With r2SCAN+rVV10, we obtain for the band of the twist of CH2 bonded to C and N (3 modes per cell) at the reacting site after the step Si-H* + Hf(NEtMe)4 → Si-Hf(NEtMe)3* + HNEtMe on Si(100)-(2×1), with one H on each dimer atom (1.2 nm² cell) (remark: the product may have lower forms) a harmonic wavenumber (intensity-weighted mean) of 1333 cm-1.

With HSE06 on r2SCAN geometries, we obtain for an O atom (bonded to 1 In, 1 Ga and 1 Zn; 3.97 Å from the defect) at interstitial H (charge -1; as a hydroxyl; nearest metals Ga at 2.3 Å, Zn at 2.6 Å, In at 2.8 Å, In at 2.8 Å and Zn at 2.9 Å) in low-density a-InGaZnO₄ model with ρ = 5.53 g·cm⁻³ (remark: such values missed their lab check; a learned potential made the glass; it may ionize in a larger cell; metals trap two of the electrons, and in HSE06 such forms are almost never as stable as charge +1; includes a lasting rearrangement of the glass) a quadrupole coupling C_Q of ¹⁷O of 4.00 MHz.

With PBE0-D3(BJ)//ωB97X-D3(BJ), we obtain for the formation of the WOS⁺/O⁻ ion pair in electron collisions with free WO₂S molecules (remark: not checked against measurements) a thermochemical threshold energy at 0 K of 13.23 eV.

Calculations on one N2 molecule in a-BN with sp² hybridization (most favorable site in one cell, center to nearest glass atom 3.06 Å before insertion, shortest contact after insertion 3.09 Å for N–N) with r2SCAN on r2SCAN+rVV10 geometries (remark: not checked against measurements; the glass is a bond-switching model; for the intact gas, which may also react with the glass) yield a solution energy (from the free gas, negative if bound) of -0.04 eV.

Calculations on a N interstitial (Nᵢ) in tetragonal TiPbO₃ (P4mm) with DD-RSH-CAM (remark: a lower state may be missing; this method missed its lab check on levels) yield an emission width at 300 K (hole capture at charge -1) of 0.68 eV.

Calculations on an Sn_4 cluster adsorbed on the α-cristobalite SiO₂(101) surface at a coverage of 4.9 single silanols/nm² (minimum-energy surface-parallel geometry) with r2SCAN+rVV10 yield a shortest Sn-Sn distance within the cluster of 2.79 Å, a shortest distance to a surface O atom of 2.47 Å, a net Bader charge on the cluster of 0.13 e, a net Hirshfeld spin moment on the cluster of 0.0 μB and an adhesion energy against the free cluster frozen in this shape (positive if bound) of 0.86 eV.

With DFT-r2SCAN, we obtain for heavily aluminum-doped 4H-SiC (P6_3mc) with 1.56% silicon-site substitution (7.6×10²⁰ cm⁻³) (charge-neutral periodic doping, hexagonal site bonded to 4 carbon atoms, cell fixed to the undoped r2SCAN lattice, dopant site symmetry 3m, no spin-orbit interaction) (remark: not checked against measurements; another form is close in energy, and other methods may prefer it) a shift on doping of the lowest level into which the valence band edge splits of -0.351 eV, a spectral weight of the lowest level into which the valence band edge splits of 8 %, a shift on doping of the second-lowest level into which the valence band edge splits of 0.066 eV and a spectral weight of the second-lowest level into which the valence band edge splits of 92 %.

With rev-vdW-DF2, we obtain for the reaction 5 Al(C2H5)3(g) + TaCl5(g) → Ta(s) + 5 Al(C2H5)2Cl(g) + 5/2 C2H4(g) + 5/2 C2H6(g) (remark: this method missed its lab check, putting depositions too far uphill) an electronic reaction energy of -1.75 eV, a reaction free energy with each gas at 1 bar (200 °C) of -4.50 eV, a reaction free energy with each gas at 1 bar (300 °C) of -5.05 eV and a reaction free energy with each gas at 1 bar (400 °C) of -5.59 eV.

Calculations on a surface O atom (bonded to 5 Al; 2.2 Å below the adsorbate-free surface's top heavy atom; one of 2 alike) beside intact adsorbed MgCp2 on bare α-Al2O3(0001) (coverage 0.73 per nm²) with PBEsol ΔSCF on r2SCAN+rVV10 geometries (remark: its lab check passed, but had no case like this; partly dissociated, with a bond stretched by over 18%) yield a core-level O 1s binding energy (from the vacuum level of the adsorbate-free surface, calibrated to one measured line) of 535.79 eV and a core-level O 1s binding-energy shift (relative to the substrate's own line) of 0.33 eV.

With optB88-vdW//r2SCAN+rVV10, we obtain for the reaction [C5HF6O2]* + Hf(NMe2)4 → NMe2* + [C5HF6O2]Hf(NMe2)3* (Hf(NMe2)4 = tetrakis(dimethylamido)hafnium) at a full inhibitor layer of hexafluoroacetylacetone (enol) (bound by Hhfac + OH* → C5HO2F6* + H2O; 2.5 per nm²) on a-HfO₂ (6.7 OH/nm²) (A = 1.19 nm² per cell) (remark: not checked against measurements; from a constrained structure, not a true saddle; one patch of a glass that a learned potential made) a transition-state energy (relative to the separated reactants) of 2.62 eV and an activation barrier (from the adsorbed state) of 3.53 eV.

With r2SCAN with spin–orbit coupling, we obtain for La₂PI₂ (P3̄m1) (r2SCAN-relaxed structure) (remark: without dispersion, so weakly bound layers or chains may lie too far apart) a ballistic conductance per area (across the (0001) plane) of 0.0274 ×10¹⁵ S/m², a ballistic conductance per area (across the (10-10) plane) of 0.248 ×10¹⁵ S/m², a ballistic conductance per area (across the (11-20) plane) of 0.251 ×10¹⁵ S/m² and a ballistic conductance per area (across the (10-11) plane) of 0.236 ×10¹⁵ S/m².

Calculations on gaseous Si(CF3)3 (name: tris(trifluoromethyl)silicon) with ωB97M-V//ωB97X-D3(BJ) yield a change in the cation's energy on relaxing from the neutral's geometry (the cation is rearranged) of -4.00 eV and a change in the anion's energy on relaxing from the neutral's geometry of -0.81 eV.

With ωB97M-V/SMD//B3LYP-D4 with no outer waters, we obtain for aqueous [Sn(C3H2O4)(H2O)2] (distorted seesaw, singlet, ligand bound by 2 carboxyl O; ligand, in any protonation state: malonate) a lowest Wiberg bond order from Sn to the ligand's carboxyl O of 0.43, a highest Wiberg bond order from Sn to the ligand's carboxyl O of 0.47, a lowest Wiberg bond order from Sn to water of 0.15 and a highest Wiberg bond order from Sn to water of 0.31.

With HSE06-D3(BJ)//r2SCAN+rVV10, we obtain for the reaction Zr* + 4 F* + 2 Si(CH3)3(OCH3)(g) → Zr vacancy + ZrF2(OCH3)2(g) + 2 SiF(CH3)3(g) at a top Zr atom (originally bonded to already come out onto the surface, 6.4 Å from its site, and has 6 F) on F-terminated m-ZrO₂(1̄11) (18.0 F nm⁻²) (rebuilt surface structure, A_cell = 1.33 nm²) (remark: r2SCAN+rVV10 missed its lab check on which materials etch; the surface has many rebuilt forms, and lower ones may exist; the surface is metastable, as it has a lower form) an overall reaction energy per atom removed of 2.17 eV.

With r2SCAN+rVV10//rev-vdW-DF2, we obtain for the reaction Ir(C2H4)2(Cp)* + H* → Ir(C2H4)2* + CpH* on Si-terminated IrSi(011) (axes b < a < c) (remark: this method puts whole depositions too far uphill; an adsorbed state has a lower form, perhaps behind a barrier) a reaction energy (each species adsorbed separately) of -2.60 eV.

Calculations on an O vacancy holding one H (charge 0; as H on metal; the missing O was bonded to 2 In, 1 Ga and 1 Zn; nearest metals In at 1.9 Å, In at 2.0 Å, In at 2.6 Å, In at 2.8 Å and Ga at 3.4 Å) in a-In–Ga–Zn–O with cation ratio In:Ga:Zn = 2:3:1 with LAK on r2SCAN geometries (remark: not checked against measurements; a learned potential made the glass; this form is never the stable one in HSE06) yield a standard deviation of the whole ESR pattern from In, Ga and H hyperfine splittings of 211.1 mT, a standard deviation of the whole ESR pattern from In, Ga and H hyperfine splittings (without the nucleus that adds most) of 79.5 mT and a participation ratio of the spin (as a share of a cell of about 170 atoms) of 0.053.